Simulation summary

1. MgPtTeO6 [P42nm]: r2SCAN meta-GGA number of 5d electrons per platinum atom in filled states 7.6, DOS-weighted average of E − E_VBM over occupied Pt 5d states -3.83 eV, number of 5s electrons per tellurium atom in filled states 0.7, DOS-weighted average of E − E_VBM over occupied Te 5s states -10.74 eV, number of 5p electrons per tellurium atom in filled states 1.3, DOS-weighted average of E − E_VBM over occupied Te 5p states -6.54 eV
2. libethenite-type zinc hydroxide phosphate: r2SCAN meta-GGA number of 2p electrons per oxygen atom in filled states 5.2, DOS-weighted average of E − E_VBM over occupied O 2p states -3.54 eV
3. ZrNiPtZn [I-4m2]: r2SCAN meta-GGA number of 4d electrons per zirconium atom in filled states 3.3, barycentre of the filled part of the Zr 4d band referenced to the Fermi energy -3.02 eV, number of 3d electrons per nickel atom in filled states 8.9, barycentre of the filled part of the Ni 3d band referenced to the Fermi energy -2.04 eV, number of 5d electrons per platinum atom in filled states 9.0, barycentre of the filled part of the Pt 5d band referenced to the Fermi energy -4.14 eV
4. Pd5Au2In [I4/mmm]: r2SCAN meta-GGA number of 4d electrons per palladium atom in filled states 9.4, barycentre of the filled part of the Pd 4d band referenced to the Fermi energy -2.28 eV, number of 5d electrons per gold atom in filled states 9.7, barycentre of the filled part of the Au 5d band referenced to the Fermi energy -4.02 eV, number of 5s electrons per indium atom in filled states 1.1, barycentre of the filled part of the In 5s band referenced to the Fermi energy -6.14 eV
5. Zr3TiBi2 [Immm]: r2SCAN meta-GGA number of 4d electrons per zirconium atom in filled states 3.2, barycentre of the filled part of the Zr 4d band referenced to the Fermi energy -1.81 eV, number of 3d electrons per titanium atom in filled states 2.9, barycentre of the filled part of the Ti 3d band referenced to the Fermi energy -1.39 eV, number of 6s electrons per bismuth atom in filled states 1.6, barycentre of the filled part of the Bi 6s band referenced to the Fermi energy -11.99 eV
6. ErTiGe [P4/nmm]: r2SCAN meta-GGA number of 4p electrons per germanium atom in filled states 3.3, barycentre of the filled part of the Ge 4p band referenced to the Fermi energy -2.50 eV
7. Ba5Pd2Au5 [C2/m]: r2SCAN meta-GGA number of 5p electrons per barium atom in filled states 6.0, barycentre of the filled part of the Ba 5p band referenced to the Fermi energy -14.08 eV, number of 4d electrons per palladium atom in filled states 9.7, barycentre of the filled part of the Pd 4d band referenced to the Fermi energy -2.44 eV, number of 5d electrons per gold atom in filled states 9.8, barycentre of the filled part of the Au 5d band referenced to the Fermi energy -4.52 eV
8. Sr2ZnP2 [Cmc21]: r2SCAN+rVV10 number of 3d electrons per zinc atom in filled states 10, DOS-weighted average of E − E_VBM over occupied Zn 3d states -7.03 eV, number of 3p electrons per phosphorus atom in filled states 4.8, DOS-weighted average of E − E_VBM over occupied P 3p states -1.79 eV